Calculated properties

According to r2SCAN, monoclinic Ba2SrGe2 in P2_1/c has an E_form of -0.7 eV/atom.
According to AFQMC on cohesion (against r²SCAN), orthorhombic perovskite barium metaplumbate has an auxiliary-field quantum Monte Carlo correction to the cohesive energy of 0.11 eV/atom.
According to r2SCAN, the orthorhombic Sc3CoAs2 (100) surface in Pnma (NM calculation) has a work function of 3.8 eV.
At the DD-r²SCANH level, orthorhombic MgBO2F in Pbca shows a minimum direct energy gap less the fundamental gap with the dielectric-dependent hybrid DD-r²SCANH of 0.27 eV.
At the r²SCAN+rVV10 level, Ta3SiBi2 in C2/m shows a ρ of 12.59 g/cm3, a decomposition energy ΔE_d (compound minus competing phases) of 226 meV/atom, an E_coh of 5.92 eV/atom and an electronic density of states at the Fermi level N(E_F) of 0.46 per eV per atom.
According to r2SCAN, the tetragonal BaCu2O2 (100) surface in I4_1/amd has an E_vac − E_VBM of 3.4 eV.
At the r2SCAN level, Fe5CoSn2 in Amm2 shows a total magnetic moment per atom of 1.9 μ_B/atom.
At the r2SCAN level, hexagonal NaFe6P4 in P-6m2 shows a ρ of 5.86 g/cm3, an E_coh of 4.18 eV/atom and an electronic density of states at the Fermi level N(E_F) of 0.487 per eV per atom.